First-principles data

Crystal	Symmetry	Functional	Result
thulium magnesium germanide (Tm2MgGe2)	P4/mbm	r2SCAN	density 7.92 g/cm³; states at Fermi level 0.23 per eV per atom
yttrium zirconium niobium nitride (YZrNbN3)	P3m1	r²SCAN+rVV10	density 7.17 g/cm³; energy above competing phases 73 meV/atom; cohesive energy 7.02 eV/atom; states at Fermi level 0.30 per eV per atom
M'-type ErTaO4	-	PBEsol, quasi-harmonic to first order	mean linear thermal expansion at 300 K by PBEsol 8.3 10⁻⁶/K; mean linear thermal expansion from 300 to 1000 K by PBEsol 9.5 10⁻⁶/K; mean Grüneisen parameter at 300 K by PBEsol 1.41
lithium bismuth chloride (LiBiCl4)	P-1	r²SCAN+rVV10	volume 24.3 Å³/atom